compound & space group & theory & calculated logarithmic volume derivative of the minimum direct bandgap [eV] \\
\hline
BaGaSbS4 & P21/m & r²SCAN+rVV10 & 0.46 \\